Simulation summary

| compound | case | method | remark | result |
|---|---|---|---|---|
| amorphous Ga-Zn oxide (Ga:Zn = 1:2) | Ga atom (neighbours O at 1.76, 1.77 and 1.79 Å; nearest metal Zn at 2.84 Å; 2.59 Å from the defect) at an O vacancy (charge +2; the missing O was bonded to 1 Ga and 2 Zn; nearest metals Zn at 1.7 Å, Ga at 2.6 Å, Zn at 3.1 Å, Zn at 3.2 Å and Ga at 3.3 Å) | LAK on r²SCAN geometries | such values missed their lab check; a learned potential made the glass | ⁷¹Ga quadrupole coupling constant (C_Q) 63.6 MHz; EFG asymmetry parameter η 0.19 |
| amorphous Ga-Zn oxide (Ga:Zn = 5:1) | Ga atom (bonded to 4 O; 2.75 Å from the defect) (the lower in coupling of 2 such) at interstitial H (charge -1; as a hydroxyl; nearest metals Zn at 2.2 Å, Ga at 2.6 Å, Ga at 2.7 Å, Ga at 2.8 Å and Ga at 2.9 Å) | LAK on r²SCAN geometries | such values missed their lab check; a learned potential made the glass; metals trap two of the electrons; includes a lasting rearrangement of the glass | ⁷¹Ga quadrupole coupling constant (C_Q) -17.5 MHz |
| non-crystalline In–Ga–Zn oxide with [In]:[Ga]:[Zn] = 1:4:1 | Ga atom (bonded to 5 O; 3.66 Å from the defect) at an O vacancy holding one H (charge -1; as H on metal; the missing O was bonded to 3 Ga and 1 Zn; nearest metals Ga at 1.5 Å, Ga at 1.8 Å, Zn at 2.2 Å, Ga at 2.4 Å and Zn at 3.4 Å) | r2SCAN | such values missed their lab check; a learned potential made the glass; it may ionize in a larger cell; metals trap two of the electrons, and in HSE06 such forms are almost never as stable as charge +1 | ⁷¹Ga quadrupole coupling constant (C_Q) 16.9 MHz; EFG asymmetry parameter η 0.23 |
| amorphous In-Ga-O with In:Ga = 1:5 | Ga atom (with a share of the trapped electrons; neighbours O at 1.82, 1.92 and 2.02 Å; nearest metal Ga at 2.56 Å; 1.54 Å from the defect) at an O vacancy (charge 0; the missing O was bonded to 3 Ga; nearest metals Ga at 1.5 Å, Ga at 1.8 Å, Ga at 2.4 Å, Ga at 2.9 Å and In at 3.6 Å) | HSE06 on r²SCAN geometries | such values missed their lab check; a learned potential made the glass | ⁷¹Ga quadrupole coupling constant (C_Q) -22.9 MHz; EFG asymmetry parameter η 0.75 |
| amorphous Ga-Zn-O with Ga:Zn = 1:1 | Ga atom (bonded to 4 O at 1.80 to 1.91 Å), pristine structure from quench run 8 | LAK on r²SCAN geometries | such values missed their lab check; a learned potential made the glass | ⁷¹Ga quadrupole coupling constant (C_Q) 17.8 MHz |
| a-Ga2O3 | Ga atom (bonded to 5 O; to 4 O without the defect; 3.87 Å from the defect) at an O vacancy holding one H (charge +1; as H on metal; the missing O was bonded to 3 Ga; nearest metals Ga at 1.6 Å, Ga at 2.8 Å, Ga at 3.0 Å, Ga at 3.1 Å and Ga at 3.3 Å) | LAK on r²SCAN geometries | such values missed their lab check; a learned potential made the glass | ⁷¹Ga quadrupole coupling constant (C_Q) 21.9 MHz |
| amorphous In-Ga-Zn oxide (In:Ga:Zn = 2:3:1) | Ga atom (bonded to 4 O; 3.55 Å from the defect) at an O vacancy with one H 6.0 Å away (charge -1; as H on metal; the missing O was bonded to 1 In and 2 Ga; the metals nearest to the vacant site are In at 2.0 Å, Zn at 2.3 Å, Ga at 2.5 Å, Ga at 3.0 Å and In at 3.1 Å) | HSE06 on r²SCAN geometries | such values missed their lab check; a learned potential made the glass; it may ionize in a larger cell; metals trap two of the electrons, and in HSE06 such forms are almost never as stable as charge +1 | ⁷¹Ga quadrupole coupling constant (C_Q) 8.8 MHz |
| amorphous In-Ga-O with In:Ga = 1:2 | Ga atom (bonded to 4 O at 1.83 to 1.88 Å) (the lower in coupling of 2 such), pristine structure from quench run 3 | r²SCAN with semicore states | such values missed their lab check; a learned potential made the glass | ⁷¹Ga quadrupole coupling constant (C_Q) -12.1 MHz |
| amorphous In-Ga-Zn oxide (In:Ga:Zn = 1:2:1) | Ga atom (bonded to 4 O; 3.15 Å from the defect) at interstitial H (charge -1; as H on metal; nearest metals Zn at 1.6 Å, Ga at 1.9 Å, Ga at 3.0 Å, Ga at 3.1 Å and Ga at 3.2 Å) | r2SCAN | such values missed their lab check; a learned potential made the glass; usually not the lowest form at this charge | ⁷¹Ga quadrupole coupling constant (C_Q) 22.8 MHz; EFG asymmetry parameter η 0.56 |
| amorphous Ga-Zn-O with Ga:Zn = 2:1 | Ga atom (bonded to 4 O at 1.83 to 1.89 Å) (the 2nd highest in coupling of 3 such), pristine structure from quench run 7 | r²SCAN with semicore states | such values missed their lab check; a learned potential made the glass | ⁷¹Ga quadrupole coupling constant (C_Q) 13.8 MHz |
| amorphous InGaZnO4 (cooled at 3 K/ps) | Ga atom (bonded to 4 O; 2.47 Å from the defect) at an O vacancy with one H 2.9 Å away (charge -1; as H on metal; the missing O was bonded to 3 In; the metals nearest to the vacant site are In at 1.9 Å, In at 1.9 Å, In at 2.0 Å, Zn at 2.9 Å and Ga at 3.5 Å) | LAK on r²SCAN geometries | such values missed their lab check; a learned potential made the glass; metals trap two of the electrons, and in HSE06 such forms are almost never as stable as charge +1; includes a lasting rearrangement of the glass | ⁷¹Ga quadrupole coupling constant (C_Q) 27.1 MHz |
| non-crystalline In–Ga–Zn oxide with [In]:[Ga]:[Zn] = 3:1:1 | Ga atom (neighbours O at 1.82, 1.83 and 1.84 Å; H at 1.59 Å; nearest metal In at 2.84 Å; 1.59 Å from the defect) at an O vacancy holding one H (charge +1; as H on metal; the missing O was bonded to 2 In, 1 Ga and 1 Zn; nearest metals Ga at 1.8 Å, Zn at 2.3 Å, In at 2.6 Å, In at 2.9 Å and In at 3.1 Å) | HSE06 on r²SCAN geometries | such values missed their lab check; a learned potential made the glass | ⁷¹Ga quadrupole coupling constant (C_Q) 16.9 MHz; EFG asymmetry parameter η 0.36 |